N,F-codoped polar orthorhombic Hf0.5Zr0.5O2 (Pca2_1) with N on 3.12% and F on 3.12% of the anion sites, stress-free, one quasi-random Hf16Zr16O60N2F2 cell, single domain, axis 1 the long one and 3 along the polarization as counted from fluorite by DFT (PBEsol) (remark: not checked against measurements) => d33 -1.4 pm/V, d31 -2.5 pm/V, d32 -2.3 pm/V, d15 -2.8 pm/V, d24 7.8 pm/V, effective piezoelectric coefficient d33,f of a clamped film along c -2.92 pm/V
a shorted capacitor of tetragonal (P4mm) PbZr0.5Ti0.5O3 (001) between Au(001) electrodes, 16 cation planes thick, ending in (Zr,Ti)O2 below and PbO above, ordered alloy, fcc Au strained to fit the film, abrupt single-domain model, polarized toward the top interface, planes counted from the interface that the polarization points away from by r2SCAN+rVV10 (remark: not checked against measurements) => mean Bader charge per cation in cation plane 7 2.47 e, mean Bader charge per cation in cation plane 8 1.40 e, mean Bader charge per cation in cation plane 9 2.47 e, mean Bader charge per cation in cation plane 10 1.40 e, mean Bader charge per cation in cation plane 11 2.47 e, mean Bader charge per cation in cation plane 12 1.40 e
clean Ir(111) surface, Si atom (in C8H20N2Si; bonded to 2 N, and to 2 Ir of the surface) of reacted SiH2(NHtBu)2 (split into C8H20N2Si (on Ir) and 2 × H (on Ir)), coverage 0.63 per nm² by PBEsol ΔSCF on r2SCAN+rVV10 geometries (remark: its lab check passed, but had no case like this; other products may be lower) => BE(Si 2p3/2) relative to the Fermi edge with single-line experimental calibration 99.98 eV
thermal ALD of W on W(110) from WBr5, then CH3CH2I, then H2, doses: 10 Pa for 2 s then 100 Pa for 10 s then 100 Pa for 10 s, with 5 s purges by a mean-field microkinetic model on RPBE//rev-vdW-DF2 (worse than guessing on published processes) (remark: this model missed its lab check; depends on steps whose barriers are unknown; no growth of W, with solid WC favoured; that may be false, as this functional puts deposition too far uphill) => net growth per cycle (GPC) of W at 300 °C -0.031 atoms/nm²
(Zn, W)-codoped w-GaN with Zn on 12.5% and W on 4.17% of cation sites, stress-free, one quasi-random Ga40Zn6W2N48 cell, uniform polarization reversal through the layered hexagonal structure by HSE06 on r2SCAN+rVV10 geometries (remark: not checked against measurements) => polarisation switching barrier 370.6 meV per formula unit
Si substituting for Hf near the a-HfO2/a-SiO2 interface, 0.3 Å into the amorphous HfO2 from interface 2, at a site bonded to 7 O by TASK (remark: one site in one model; shallow levels aren't counted) => lowest-formation-energy charge state with the Fermi level at the valence band edge of amorphous HfO2 2 e, q at EF = E_CBM of amorphous HfO2 -2 e
an N dangling bond (backed by three Al) with added F near the interface of Al2O3 on Al0.25Ga0.75N(0001), 1.3 Å into the Al0.25Ga0.75N from interface 2, the N face, (000-1), of Al0.25Ga0.75N against Al2O3 by HISS (remark: one site in one model; the site was built around H, so may be tight; a lower structure may be missing; not checked against measurements) => binding energy of F relative to a free F atom (positive if bound), charge state 0 before and after binding 2.24 eV, binding energy of F in the p-type limit (EF at the Al0.25Ga0.75N VBM, free-atom reference, positive if bound) 1.05 eV
reduction half-reaction of [Sn(C6H5O7)(OH)3]²⁻ in aqueous solution, [Sn(C6H5O7)(OH)3]²⁻ + 2 H⁺ + 2 e⁻ → [Sn(C6H4O7)(H2O)]²⁻ + 2 H2O, ligand, in any protonation state: citrate by ωB97M-V/C-PCM//B3LYP-D4 with no outer waters (remark: the same calculation in ωB97M-V/SMD missed its lab check) => standard redox potential (vs. SHE) 0.05 V
S in place of one Sc atom in the top plane of the Sc-terminated ScSi(010) surface, axes c < a < b, S relaxes off the site by rev-vdW-DF2 (remark: metastable, as the impurity lies over 1 eV lower away from the site) => S height above the topmost atoms of the clean surface 0.53 Å, deviation of the sulfur atom from the regular lattice position 1.52 Å, r(S–nearest Si) 2.33 Å, r(S–nearest Sc) 2.48 Å, net Bader charge of S -1.15 e, maximum displacement of the host atoms 0.19 Å
ZB InP, complex of a Mg-for-In substitution and interstitial H, charge 0, atom: P with 1 H at 1.41 Å and 3 In at 2.58 Å, 1.4 Å from the defect by DFT (r2SCAN) => P Bader charge q (ground state) -0.08 e, change in P Bader charge relative to the perfect crystal 0.74 e
the aqueous cleavage of the Si-O bond of SiF3-OAl(OH)2(H2O) (a cluster model of a silicate of Al) by OH⁻, 3 further explicit waters, etchant at 1 mol/L, associative path by ωB97M-V/SMD//B3LYP-D4 (remark: this method missed its lab check; rough, as its top isn't a saddle; the metal has fewer neighbors than in many solids, so may react far more easily than its film; the metal may hold too few waters; forms with a further bridge, which can be much lower, were left out) => gas-phase ΔEel part of the activation Gibbs energy at 25 °C 41.2 kJ mol⁻¹, continuum solvation correction ΔΔG_solv to the free-energy barrier at 25 °C 17.0 kJ mol⁻¹, zero-point vibrational energy (ZPVE) contribution to the Gibbs energy of activation at 25 °C -16.1 kJ mol⁻¹, thermal enthalpy correction to ΔG‡ (excluding ZPE) at 25 °C 4.1 kJ mol⁻¹, −TΔS‡ at 25 °C -11.0 kJ mol⁻¹
ZnS:Mg (8.33 cat%), layered hexagonal structure with the layers fixed flat, stress-free, one quasi-random Zn44Mg4S48 cell by r2SCAN+rVV10 (remark: not checked against measurements) => unit-cell parameter a 3.966 Å, c lattice parameter 5.764 Å
a-InGaZnO4 obtained at a quenching rate of 3 K ps⁻¹, O atom (bonded to 2 Ga and 1 Zn at 1.81 to 2.01 Å), defect-free, quenched sample 6 by HSE06 on r2SCAN geometries (remark: such values missed their lab check; a learned potential made the glass) => ¹⁷O quadrupolar coupling constant C_Q 5.39 MHz
SiO2 on polar-face GaN, Ga atom (bonded to 1 F at 1.78 Å and 3 N at 1.93 to 1.95 Å; bonded to the added F; 0.8 Å into the GaN from the interface at the Ga face (0001) of GaN) at a Ga dangling bond (backed by three N) with added F (charge 0; at the interface at the Ga face (0001) of GaN) in a stack by hybrid DFT (HSE06) (remark: one small model of the interface) => Ga IAO charge (ground state) 1.00 e
β-Ga2O3, Mo-for-Ga substitution, charge +1, spin 1, on the Ga site with 6 O at a mean 2.00 Å, about C1 symmetry, nucleus: Ga with 6 O at 1.92 to 2.13 Å, 3.16 Å from the atom with the most spin by DD-PBE0 on HSE06 geometries (remark: the isotropic part lacks core polarization) => gallium-69 contact hyperfine constant 46.2 MHz, ⁶⁹Ga anisotropic hyperfine parameter b (A∥ = a + 2b) 1.24 MHz
wurtzite AlN (P63mc), complex of a Zr-for-Al substitution and a Zr-for-Al substitution, charge -2 by DFT (r2SCAN) => atoms-in-molecules (AIM) charge of one aluminum atom 3.3 Å from the defect's center 2.38 e, atoms-in-molecules (AIM) charge of one aluminum atom 3.5 Å from the defect's center 2.39 e, atoms-in-molecules (AIM) charge of one nitrogen atom 3.7 Å from the defect's center -2.33 e, atoms-in-molecules (AIM) charge of one nitrogen atom 3.9 Å from the defect's center -2.42 e, avg. Bader charge (2 Al sites, 4.1 Å from defect center) 2.39 e